According to RPBE+D3, a 2D sheet of CdInAlS₄ (bilayer, 180° twist, S on top of S) (remark: doubtful) has a valence band maximum below the vacuum level of 4.98 eV.

At the PBE+D4 level, a 2D sheet of dibismuth triselenide (Bi₂Se₃) shows a valence band maximum below the vacuum level of 5.93 eV.

According to PBE+D3(BJ), a sheet of SnS2 has a valence band maximum below the vacuum level of 6.76 eV.

At the revPBE+D3(BJ)-ATM level, a sheet of Y2Te2Se (two layers, turned 180°, Te over Te) shows a valence band maximum below the vacuum level of 5.58 eV.

According to PBE+rVV10L, a sheet of Bi2Se2Te (two layers, parallel, Se over Te) has a valence band maximum below the vacuum level of 5.52 eV.

According to PBE+D3(BJ), a 2D sheet of SnSSe (remark: doubtful) has a valence band maximum below the vacuum level of 6.30 eV.

At the optB88-vdW level, a sheet of Sb2Se3 (two layers, parallel, Se over a deeper Se) shows a valence band maximum below the vacuum level of 5.54 eV.

At the LAK level, a 2D sheet of gallium monoselenide (GaSe) (bilayer, 180° twist, Se on top of Se) shows a valence band maximum below the vacuum level of 5.87 eV.